rev-vdW-DF2//r2SCAN+rVV10 run on SiOCH, modeled as methylated amorphous SiO2 with 2.8 Si-CH3 and 1.4 OH per nm², inhibitor layer of methoxytrimethylsilane (bound by SiMe3(OMe) + H* → SiC3H9* + CH4O), 1.45 nm² supercell (remark: r2SCAN+rVV10 missed its lab check on layers' densities and losses; another form might fill its gaps; one patch of a glass that a learned potential made; the slab may have a lower form; this layer may not form) finished: saturation coverage (until sites run out or further molecules gain over 0.5 eV less than the first) = 0.7 molecules per nm²
r2SCAN+rVV10 run on bare (110) face of tungsten, inhibitor layer of ethanethiol (bound by EtSH → C2H5S* + ½ H2), 1.48 nm² supercell (remark: this method missed its lab check on layers' densities and losses; the full layer's count is a toss-up) finished: saturation coverage (until sites run out or further molecules gain over 2.0 eV less than the first) = 6.7 molecules per nm²
optB88-vdW//r2SCAN+rVV10 run on amorphous Al2O3 surface bearing 7.2 OH groups per nm², inhibitor layer of tris(dimethylamino)(methyl)silane (bound by SiMe(NMe2)3 + H* → SiC5H15N2* + C2H7N), 1.11 nm² supercell (remark: r2SCAN+rVV10 missed its lab check on layers' densities and losses; one patch of a glass that a learned potential made; the full layer is bonded otherwise than a lone molecule; the slab has a lower form) finished: saturation coverage (until sites run out or further molecules gain over 0.7 eV less than the first) = 1.8 molecules per nm²